Simulation summary

compound	symmetry	system	functional	calculated maximum bandgap in the neighbourhood of the Fermi energy [eV]	calculated HOMO-LUMO gap [eV]	experiment
Si	P-1	neutral lattice vacancy (VSi) (site 3 of 4), 32 atoms per supercell	HSE06	0.647	0.647	undoped Si (cubic, Fd-3m): band gap 1.12 eV (298 K)